DFT results

Within PET-MAD-S 1.6 (machine-learned potential), In4GaYN6 [Cm] is found to have a formation energy of -0.45 eV per atom.
Within PBEsol, CoPd [Pm-3m] is found to have a formation energy of 0.21 eV per atom.
Within revTPSS, GaAlPSb [R3m] (remark: doubtful: it includes the strain energy of another functional's geometry) is found to have a formation energy of -0.20 eV per atom.
Within PBE, La2AsF2Cl [P4mm] is found to have a formation energy of -2.80 eV per atom.
Within PBE+D3(BJ), ordered Hf0.5Ti0.5Br4 [P2] is found to have a formation energy of -1.53 eV per atom.
AgInS2 [P63/mmc] was studied in PBEsol, where its formation energy equals -0.35 eV per atom.
Within LDA, SnGe3Si2As8 [Pm] (remark: doubtful: it includes the strain energy of another functional's geometry) is found to have a formation energy of 0.19 eV per atom.
Cr2S3 [R-3] was studied in r2SCAN (remark: doubtful: it includes the strain energy of another functional's geometry), where its formation energy equals -0.97 eV per atom. Experiment gives Cr2S3 (phase not stated) a formation enthalpy of -432.3 kJ/mol (298.15 K).
ordered AuGaS0.25Se1.75 [P3m1] was studied in PBE+D3(BJ), where its formation energy equals -0.07 eV per atom.
Within PBE, NiCuIn2 [C2/m] (remark: doubtful: it includes the strain energy of another functional's geometry) is found to have a formation energy of -0.08 eV per atom.
ordered In0.5Ga0.5N [P3m1] was studied in PBE, where its formation energy equals -0.09 eV per atom.
L10 CoPt [P4/mmm] was studied in r2SCAN (remark: doubtful: it includes the strain energy of another functional's geometry), where its formation energy equals -0.14 eV per atom.